the elementary step HCOOH* → COOH* + H* on Cl-covered Ru(0001) with 5.9 preadsorbed Cl atoms per nm² (slab area 1.02 × 10⁻¹⁴ cm² per cell) was studied in RPBE//rev-vdW-DF2, where its activation barrier from the adsorbed reactant equals 0.85 eV, its reverse activation barrier from the separately adsorbed products equals 0.89 eV and its energy of the transition state less that on the clean surface, both relative to the gas equals 0.44 eV.